Simulation summary

With r2SCAN+rVV10, we obtain for the reaction N-Si(NCO)3* + NH3 → N-Si(NCO)2(NH2)* + HNCO (co-reactant's ligand exchange; following N-H* + Si(NCO)4 → N-Si(NCO)3* + HNCO; the grafted Si is bonded to one NH of the surface) on β-phase Si3N4(0001) at coverages of 6.0 NH2 nm⁻² and 6.0 NH nm⁻² (slab area 1.50 nm² per cell) (remark: this method missed its lab check on barriers; a higher saddle may lie on the way) an energy barrier relative to the adsorbed reactants of 0.56 eV and a ΔE‡ relative to separated reactants of 0.15 eV.